r2SCAN+rVV10 run on amorphous Si₀.₃₇B₀.₂₄Al₀.₂₂La₀.₁₇O₁.₆₈₅ (remark: a learned potential made the glass) finished: gravimetric density = 3.247 g/cc, Young's modulus = 67.4 GPa, average cation CN = 4.39, bond length (mean) = 1.878 Å, E_form = -3.08 eV atom⁻¹
r2SCAN run on amorphous B₂₂C₁₀Co₆₈ (remark: a learned potential made the glass) finished: gravimetric density = 8.015 g/cc, mean coordination = 11.3, bond length (mean) = 2.327 Å, E_form = 0.107 eV atom⁻¹
r2SCAN+rVV10 run on amorphous Ga₁₅Ge₈Te₇₇ (remark: a learned potential made the glass) finished: gravimetric density = 5.411 g/cc, Young's modulus = 19.8 GPa, mean coordination = 2.73, bond length (mean) = 2.704 Å, E_form = -0.0575 eV atom⁻¹
r2SCAN+rVV10 run on amorphous In₀.₄Sn₀.₃₇Zn₀.₂₃O₁.₅₇ (remark: a learned potential made the glass) finished: gravimetric density = 6.638 g/cc, Young's modulus = 117 GPa, average cation CN = 5.57, bond length (mean) = 2.102 Å, E_form = -1.75 eV atom⁻¹
r2SCAN run on amorphous Si₀.₇₄Mg₀.₂₁Ge₀.₀₅O₁.₇₉ (remark: a learned potential made the glass) finished: ε_s = 5.09
r2SCAN with HSE06's shift run on amorphous Si73Al27 oxynitride with 51% N (remark: a learned potential made the glass) finished: calculated Tauc gap = 5.20 eV, n(633 nm) = 1.815
r2SCAN with HSE06's shift run on amorphous Si₀.₄₆Sr₀.₂₇Zr₀.₂Al₀.₀₇O₁.₆₉₅ (remark: a learned potential made the glass) finished: calculated Tauc gap = 5.66 eV, n(633 nm) = 1.701
r2SCAN+rVV10 run on amorphous Si₀.₆₁B₀.₂₆Ba₀.₁₃O₁.₇₄ (remark: a learned potential made the glass) finished: gravimetric density = 2.770 g/cc, Young's modulus = 50.2 GPa, average cation CN = 4.31, bond length (mean) = 1.884 Å, E_form = -2.92 eV atom⁻¹